## CaAg2GeF8 in #65
HSE06 results
V/N: 16.3 Å³ per atom

## zinc-blende MgSe
r2SCAN results
V/N: 26.2 Å³ per atom

## Zr2CoGa in #11
PET-OMat-S (machine-learned potential) results
V/N: 18.0 Å³ per atom

## PtCu2Ni4 in #2
EAM (force field) results
V/N: 11.3 Å³ per atom